Relaxed structures from a DFT study of N on O's site near the interface of amorphous HfO2 on amorphous In3GaZn2O8

They can include metastable forms and reference structures, such as a clean host or a free molecule. Learned potentials proposed many of the starting structures, and made any amorphous part.

A periodic cell (Ga20Hf80In60NO319Zn40, charge +3, net moment 2 μB), relaxed in HSE06:
520
Lattice="11 11 0 -11 11 0 0 0 26.6804" pbc="T T T"
O 4.351 5.826 0.336
In 1.711 9.271 0.28
O 4.308 16.767 0.318
In 1.72 20.253 0.262
O -5.945 11.011 0.518
O 5.045 11.05 0.548
Ga 0.826 4.086 0.749
O -7.523 8.287 0.712
O 3.472 8.315 0.738
Ga 0.843 15.089 0.754
O -0.496 5.404 0.925
O -0.485 16.402 0.888
In -1.354 1.836 0.96
In -1.35 12.826 0.97
O 0.394 7.809 1.133
Zn -5.929 12.867 1.105
Zn 5.073 12.924 1.088
O 0.42 18.79 1.106
O -3.978 5.318 1.444
Zn -4.092 7.413 1.433
Zn 6.917 7.428 1.417
O -3.97 16.335 1.418
O -3.569 9.665 1.476
O 7.448 9.665 1.457
O -2.142 7.363 1.591
O -2.124 18.365 1.567
In -1.37 9.399 1.812
In -1.378 20.41 1.793
O 0.606 2.598 1.913
O 1.946 5.079 1.947
O 0.723 10.224 1.933
In -9.092 11.948 1.937
O 0.599 13.607 1.904
O 0.706 21.22 1.897
In -6.147 9.52 1.966
In 4.849 9.54 1.975
In 1.902 11.96 1.975
O 1.938 16.055 2
In 3.669 6.546 2.12
In 3.67 17.517 2.112
Zn 7.226 11.426 2.249
Zn -3.774 11.413 2.288
In -2.1 16.278 2.319
In -2.103 5.272 2.357
Ga 0.734 6.468 2.4
O -7.433 13.153 2.432
O 3.564 13.184 2.408
Zn -5.064 15.125 2.396
Ga 0.746 17.473 2.39
O -1.753 11.408 2.488
O 9.243 11.42 2.489
O -4.55 13.282 2.507
O 6.426 13.287 2.539
Zn 5.957 15.141 2.486
O -1.827 3.209 2.771
O -5.623 7.629 2.761
O 5.392 7.646 2.763
O -1.826 14.22 2.764
O -7.877 10.417 2.922
O 3.13 10.433 2.97
Zn 3.029 3.829 3.241
O 2.124 7.351 3.281
Zn 3.033 14.818 3.309
O 2.126 18.366 3.264
O 4.62 5.04 3.426
O -5.222 10.715 3.544
O 5.816 10.711 3.538
O 4.608 16.043 3.466
O -0.479 16.938 3.639
O -0.5 5.975 3.661
In 1.565 9.247 3.732
In 1.545 20.259 3.694
Zn 4.294 11.899 3.785
O -0.709 9.112 3.913
Zn -6.781 11.852 3.852
O -0.726 20.098 3.881
In 0.012 3.342 3.99
Zn -3.221 13.412 3.954
Zn 7.781 13.416 3.975
In 0.008 14.428 3.968
O -3.1 5.615 4.246
O -3.07 16.634 4.223
O 0.689 1.278 4.311
O 0.667 12.337 4.28
In -1.025 11.138 4.529
In 9.968 11.119 4.526
In 5.808 6.57 4.627
O 1.854 4.003 4.734
In -5.221 6.582 4.665
In -1.754 7.395 4.667
In -1.739 18.381 4.654
O 1.871 14.931 4.827
O -3.711 8.093 4.853
O 7.305 8.089 4.883
O -2.96 11.671 4.953
O 8.038 11.67 4.968
In -4.355 9.937 5.299
In 6.678 9.937 5.312
O 3.53 12.421 5.428
O -7.497 12.326 5.523
O -1.188 3.631 5.638
O -1.156 14.724 5.641
O 3.886 6.878 5.711
O -9.128 9.318 5.742
O -3.878 14.065 5.674
O 7.086 14.077 5.695
O 3.848 17.908 5.676
Ga -2.899 4.641 5.848
O 1.896 9.159 5.79
Ga -2.875 15.643 5.825
In 2.62 5.253 6.179
In 1.574 12.325 6.185
In 2.645 16.263 6.234
O -6.242 9.712 6.321
O 4.762 9.756 6.268
In -9.442 12.114 6.26
O -4.665 16.472 6.298
O -4.67 5.505 6.357
Ga -7.629 8.473 6.51
Ga 3.452 8.456 6.518
O -0.226 11.03 6.512
O 10.671 11.025 6.541
O -1.054 18.911 6.529
O -1.09 7.897 6.558
Zn -5.474 14.545 6.748
Ga 4.296 11.47 6.798
Zn 0.337 9.137 6.95
Ga -6.714 11.402 6.932
Zn 5.535 14.588 6.884
In -3.365 12.393 6.983
In 7.655 12.411 6.966
Zn 0.351 20.163 6.973
O -3.523 10.324 7.17
O 7.44 10.349 7.227
O 3.856 4.183 7.401
O -2.159 5.273 7.441
O -5.416 12.57 7.44
O 5.598 12.567 7.425
O 1.062 5.423 7.502
O 3.861 15.245 7.519
O -2.201 16.323 7.454
O 1.052 16.535 7.474
In -0.433 3.904 7.647
In -0.387 15 7.64
O 2.775 11.41 7.803
O 0.879 2.227 7.946
Ga -1.87 7.014 7.926
O -8.238 11.313 7.935
O 0.9 13.303 7.917
Ga -1.793 18.053 7.925
O -1.854 13.276 8.036
O -1.91 2.279 8.124
Zn -4.456 17 8.097
Zn -4.634 6.049 8.167
O 2.848 19.101 8.243
O 3.126 8.177 8.352
In -0.601 11.546 8.518
In 10.371 11.559 8.586
O -3.459 7.538 8.735
O -4.574 15.04 8.717
O -3.412 18.572 8.726
O 6.381 15.059 8.822
O 0.607 9.686 8.862
O 0.521 20.741 8.87
Zn 1.52 17.71 8.986
In -3.937 9.662 9.054
In 7.07 9.715 9.137
Zn 1.255 6.324 9.155
O -0.644 6.972 9.296
In 2.703 10.007 9.347
O -0.563 17.99 9.288
Zn 5.431 12.278 9.425
Zn -8.802 12.947 9.392
Zn 2.157 13.045 9.386
In -6.565 15.399 9.378
In -8.317 9.783 9.509
O -5.995 10.344 9.531
Zn -5.55 12.284 9.499
O 4.966 10.337 9.648
O -3.652 12.116 9.609
In 4.362 15.452 9.561
O -1.857 9.966 9.669
O 7.294 12.12 9.736
In -2.9 14.324 9.661
In -2.94 3.356 9.762
O -0.904 4.24 9.8
O -5.684 6.393 9.845
O 5.376 6.351 9.789
O 9.084 10.003 9.788
O -0.893 15.208 9.753
O 4.039 13.448 9.915
O -6.926 13.497 10.022
Ga -0.413 8.727 10.229
O 2.829 5.454 10.267
In 3.649 7.376 10.267
O 2.705 16.631 10.256
Ga -0.444 19.761 10.255
O -0.516 1.186 10.535
O -0.452 12.127 10.473
O 1.367 7.671 10.673
O 1.333 18.982 10.721
O -8.645 11.429 10.752
O 2.399 11.449 10.751
Ga -1.163 16.843 10.766
Ga -1.167 5.869 10.863
In -3.881 18.018 10.867
In -3.935 7.054 10.977
O -4.3 9.075 11.115
In -2.38 11.508 11.129
O -2.965 16.195 11.121
In 3.825 18.153 11.135
O 1.72 2.961 11.199
O -2.954 5.247 11.198
O 6.601 8.969 11.19
O 1.709 13.951 11.183
In 8.581 11.578 11.26
O -1.804 18.607 11.328
O -1.785 7.631 11.36
O -7.409 9.11 11.533
Ga -5.815 10.08 11.504
In -0.33 13.976 11.535
In -0.312 3.037 11.57
O 3.553 8.907 11.609
Ga 5.094 10.01 11.605
O -2.414 13.621 11.607
O -2.437 2.691 11.742
Zn -10.209 11.349 11.851
Zn 0.836 11.316 11.86
O -0.006 9.556 12.01
In -7.449 12.804 12.014
In 3.622 12.909 11.95
O -5.529 11.848 12.056
O 4.093 15.057 12.136
In 2.081 15.769 12.115
O -0.093 16.166 12.146
O -0.161 20.657 12.099
In 2.26 4.711 12.178
O -0.016 5.158 12.2
O 5.422 11.791 12.251
O -5.524 6.76 12.548
In 1.519 8.172 12.736
In 1.339 19.268 12.785
Zn -2.889 4.179 12.929
O 5.708 6.294 12.867
Zn -3.063 14.93 12.863
O -2.808 10.7 12.961
In -1.718 8.761 13.104
O 8.165 10.739 13.081
O -0.135 12.477 13.123
O -7.155 14.585 13.097
In -1.826 19.767 13.063
O -0.194 1.503 13.16
O 2.666 17.581 13.163
Ga 5.047 16.107 13.271
N -4.825 16.282 13.406
O 2.319 6.337 13.532
O -5.718 9.946 13.613
O -8.46 11.873 13.636
O 2.646 11.977 13.569
O 5.156 9.767 13.655
O 6.441 15.068 13.802
O -0.293 18.399 13.831
O -0.213 7.48 13.886
Zn -5.064 8.132 13.929
O -4.269 13.584 13.852
O 1.26 14.901 13.928
Hf -4.393 11.538 13.993
O 1.337 3.78 14.104
O -3.204 7.831 14.115
O 7.761 7.862 14.148
Zn 5.911 8.054 14.091
Hf 6.282 11.37 14.245
Zn -7.541 10.27 14.322
O -1.9 15.526 14.339
Hf -0.078 16.476 14.324
O -1.687 4.576 14.397
Hf 0.116 5.58 14.389
Zn 3.333 10.323 14.382
Zn 9.528 11.668 14.505
O 2.276 8.704 14.682
Zn -1.18 11.755 14.691
Hf 1.213 13.008 14.676
O 2.217 19.741 14.655
Hf 0.982 1.645 14.815
Ga 3.134 3.662 14.828
O 4.361 16.307 15.004
O 5.212 12.907 15.096
Hf -4.968 14.85 15.278
Hf 3.126 17.96 15.311
O -10.725 10.779 15.361
O 0.494 10.96 15.39
O -2.866 11.391 15.387
O 4.161 5.056 15.479
Zn -2.655 6.75 15.548
Hf 3.104 6.912 15.485
O 7.937 11.392 15.456
Zn -2.658 17.744 15.523
O -6.137 8.048 15.59
O -0.548 13.487 15.62
O -0.73 2.297 15.693
O 4.905 7.829 15.706
O -6.309 13.419 15.7
Hf 5.841 14.887 15.768
O 1.462 16.894 15.777
O 1.491 5.758 16.008
O 5.689 10.671 16.143
O -5.146 10.914 16.093
O 2.233 2.628 16.192
O -8.081 10.798 16.222
O 2.457 13.392 16.234
O -3.94 16.371 16.188
O -1.021 16.883 16.2
O -3.998 5.445 16.335
O -0.975 5.968 16.259
O 3.054 10.737 16.325
Hf -1.767 3.882 16.406
O -3.584 13.787 16.403
O 7.482 13.799 16.412
Hf -1.802 14.847 16.433
Hf 1.339 9.741 16.697
Hf 1.264 20.619 16.682
Hf 4.311 12.215 16.851
O -3.377 7.947 17.042
Hf -6.678 11.943 17.002
O 7.567 7.846 17.066
Hf -5.178 8.946 17.114
Hf 5.751 8.904 17.234
O 2.436 18.846 17.238
O 2.417 7.828 17.295
Hf -3.233 11.933 17.29
O 4.686 14.369 17.326
O -0.254 8.316 17.404
Hf 7.78 11.927 17.367
O -0.288 19.231 17.367
O 0.089 15.122 17.604
Hf 0.59 17.353 17.601
O -0.007 4.054 17.662
Hf 0.578 6.463 17.711
O 9.42 10.645 17.713
O -1.562 10.706 17.697
Hf 1.974 14.311 17.916
Hf 1.839 3.376 17.99
O -2.438 4.637 18.219
O -1.769 13.111 18.209
O -2.433 15.662 18.208
Hf -4.018 16.942 18.168
O -1.797 2.031 18.34
Hf -3.933 6.032 18.313
O 5.925 12.241 18.326
O -5.736 7.487 18.351
Hf -1.999 8.833 18.361
O -6.56 10.041 18.377
O -9.751 10.64 18.433
O -5.038 12.311 18.379
Hf -2.045 19.758 18.367
O 5.256 7.351 18.464
O -3.831 10.034 18.476
O 7.158 9.971 18.501
O 1.249 10.675 18.494
O 4.448 9.862 18.553
O -7.556 13.089 18.582
O -5.333 15.541 18.578
O 3.343 12.906 18.683
O 2.134 16.194 18.678
O 2.107 5.186 18.765
O 0.872 13.137 19.124
O 0.923 2.051 19.155
Hf -0.542 11.585 19.243
Hf 10.443 11.52 19.264
O 5.902 15.867 19.272
Hf -7.433 8.183 19.354
Hf 5.232 14.02 19.433
Hf -1 14.693 19.442
Hf -1.077 3.667 19.488
O -0.37 5.899 19.532
O -2.705 7.205 19.49
Hf 3.598 8.134 19.464
O -0.361 16.911 19.48
O -2.782 18.128 19.469
Hf -5.73 13.944 19.595
O 1.485 18.754 19.741
O 1.482 7.727 19.784
O -1.025 9.497 20.02
Hf -5.108 10.674 20.014
Hf 5.844 10.676 20.038
O -1.022 20.449 20.008
Hf -8.513 11.717 20.05
Hf 2.468 11.694 20.097
O 6.818 13.511 20.503
O -4.119 13.602 20.588
Hf 1.49 16.811 20.613
O 3.605 17.596 20.591
O -1.175 1.924 20.748
Hf 1.477 5.794 20.692
O 3.594 6.531 20.707
O -8.289 9.756 20.692
O 4.497 12.037 20.728
O -6.487 12.053 20.68
O -1.192 12.969 20.697
O -2.329 15.539 20.723
O -2.349 4.545 20.757
O -5.97 9.035 20.811
O 2.682 9.737 20.771
O 5.024 9.021 20.941
O 0.458 3.981 21.003
O -10.346 11.183 20.991
O 0.605 11.209 21.014
O 0.453 15.019 21.012
O 4.282 14.706 21.124
Hf -1.748 17.381 21.092
Hf -1.746 6.385 21.156
Hf 0.673 9.1 21.215
O -6.649 14.739 21.215
Hf 0.697 20.08 21.188
O 7.311 10.64 21.342
O -3.706 10.665 21.368
O -8.676 12.94 21.684
O 2.275 12.949 21.715
O 0.069 6.995 21.904
O 0.079 18.004 21.857
Hf 7.436 14.519 22.039
Hf 0.335 2.148 22.082
O -2.993 7.654 22.101
Hf 0.292 13.171 22.091
Hf -3.483 14.604 22.13
O -2.943 18.644 22.115
Hf 4.371 16.521 22.181
Hf 4.34 5.543 22.342
O -4.619 5.244 22.39
O -4.629 16.302 22.372
O 2.247 16.678 22.493
O 2.199 5.63 22.583
Hf -7.097 9.15 22.576
Hf 3.853 9.188 22.636
Hf -2.803 9.563 22.674
Hf 8.208 9.566 22.662
Hf -6.838 13.163 22.696
Hf 4.127 13.177 22.651
O 1.926 8.581 22.843
O -0.794 9.419 22.811
O 1.97 19.584 22.792
O -0.779 20.435 22.794
O -2.175 5.394 23.094
O -6.759 11.042 23.095
O 4.183 11.077 23.141
O -2.205 16.328 23.079
O -6.194 7.398 23.22
O -2.15 2.649 23.301
O 4.737 7.426 23.31
O -4.801 13.407 23.291
O 6.162 13.378 23.272
O -2.071 13.625 23.312
O 4.016 15.087 23.597
O 0.605 0.692 23.713
O 4.008 4.046 23.689
O 0.585 11.703 23.732
O 0.406 3.255 23.808
Hf -3.765 6.623 23.81
O 0.44 14.28 23.817
Hf -3.738 17.634 23.816
Hf 1.345 17.89 23.807
Hf 1.319 6.893 23.865
O -3.733 8.684 24.264
O 7.273 8.685 24.255
O -2.384 10.936 24.257
O 8.61 10.946 24.254
O -7.799 12.8 24.547
Hf -1.299 4.225 24.553
O 3.21 12.877 24.574
Hf -1.263 15.226 24.572
Hf -0.493 10.266 24.707
Hf -3.454 12.714 24.704
Hf 7.512 12.735 24.704
Hf -0.49 21.269 24.687
O -7.254 9.205 24.821
O -0.092 5.925 24.926
O 3.714 9.253 24.876
O -4.863 11.223 24.946
O -0.078 16.942 24.878
O -5.264 5.825 25.002
O 5.738 5.836 24.984
O 6.131 11.213 24.954
O 2.808 17.327 25.012
O 2.797 6.333 25.066
O 0.599 19.528 25.226
Hf 1.167 1.914 25.259
O 0.581 8.524 25.26
Hf -6.87 11.11 25.262
Hf 4.124 11.165 25.29
Hf 1.169 12.919 25.271
O -2.964 3.535 25.514
O -2.616 6.296 25.497
O -2.975 14.543 25.476
O -2.586 17.293 25.48
Hf -6.526 7.403 25.607
Hf 4.475 7.441 25.606
Hf 3.852 15.337 25.573
Hf 3.841 4.379 25.654
Hf -3.711 9.906 26.09
Hf 7.305 9.912 26.07
O -0.147 0.59 26.189
O -0.405 3.139 26.206
O -1.709 9.17 26.226
O -0.149 11.577 26.209
O -0.412 14.126 26.204
O -1.69 20.17 26.205
O 2.162 3.513 26.28
Zn -4.247 4.725 26.316
O 5.285 14.183 26.347
O 2.155 14.549 26.266
Zn -4.243 15.729 26.294
Hf -0.995 7.128 26.381
Hf -0.962 18.137 26.353
O 6.049 8.326 26.544
O -8.613 11.3 26.506
O 2.376 11.334 26.522
O -5.746 14.234 26.456
O -4.955 8.308 26.552
O -3.048 11.984 26.646
O 7.948 11.982 26.651
